TaTiHf2Nb2Si4 (space group P2/m, #10)
functional: SCAN+rVV10
calculated E_gap: 0.00 eV